Simulation summary

We ran ωB97M-V//ωB97X-D3(BJ) on gaseous Mo(cod)(CO) (name: carbonyl(1,5-cyclooctadiene)molybdenum) and found that its ΔE for cation relaxation from the neutral equilibrium structure is -0.50 eV and its ΔE for anion relaxation from the neutral equilibrium structure is -0.59 eV.
We ran r2SCAN on a Zn atom (bonded to 4 O at 1.90 to 2.03 Å) in InGaZnO4 (amorphous, low density, 4.75 g/cm³) (non-defective cell, melt-quench realization 2) (remark: such values missed their lab check; a learned potential made the glass) and found that its zinc-67 quadrupolar coupling C_Q is 19.7 MHz and its asymmetry η_Q of the quadrupole coupling tensor is 0.71.
When the reaction N-H* + Sn(NMe2)4 → N-Sn(NMe2)3* + HNMe2 (first ligand exchange) on α-cristobalite SiO2(101) at a coverage of 4.9 NH2 nm⁻² (lateral cell area of 1.63 nm²) is calculated with transition-state theory on ωB97M-V//r2SCAN+rVV10 (remark: r2SCAN+rVV10 missed its lab check on barriers; the surface is metastable, as it has a lower form), the common logarithm of the rate constant in s⁻¹ for the adsorbed reactant to cross the barrier at 100 °C is 3.4, the common logarithm of the rate constant in s⁻¹ for the adsorbed reactant to cross the barrier at 200 °C is 5.4, the common logarithm of the rate constant in s⁻¹ for the adsorbed reactant to cross the barrier at 300 °C is 6.7 and the common logarithm of the rate constant in s⁻¹ for the adsorbed reactant to cross the barrier at 400 °C is 7.6.
We ran r2SCAN molecular dynamics on one impact of a neutral 5 eV H atom on bare Mo(110) (incident along the normal, on a line that passes 0.87 Å from Mo at the top and 0.84 Å from Mo 2.1 Å below the top, slab at 0 K, depths below the host's highest atom, negative above it) (remark: one trajectory, not a mean; leaves out the loss to the electrons, which may be larger) and found that its distance from the impinging particle to its closest neighbor after 9.5 fs of simulation time is 1.43 Å, its distance from the impinging particle to its closest neighbor after 11.5 fs of simulation time is 1.27 Å, its distance from the impinging particle to its closest neighbor after 17.2 fs of simulation time is 1.39 Å, its distance from the impinging particle to its closest neighbor after 22.3 fs of simulation time is 2.15 Å, its distance from the impinging particle to its closest neighbor after 28 fs of simulation time is 3.14 Å and its distance from the impinging particle to its closest neighbor after 34.1 fs of simulation time is 3.61 Å.